Computed values

Q: What does r2SCAN+rVV10 give for a surface Hf atom (bonded to 6 O, and to N of the adsorbate; 1.4 Å below the adsorbate-free surface's top heavy atom) beside intact adsorbed Hf(NMe2)4 on amorphous HfO₂ with 6.7 OH groups/nm² (adsorption density 0.84 nm⁻²) (remark: one small patch, and a learned potential made the glass; at best metastable, as a reacted form is lower; a bond of the surface opens)?
A: The shortest Hf–O bond length is 2.05 Å, the longest Hf–O bond is 2.29 Å and the surface–adsorbate Hf–N bond length is 2.33 Å.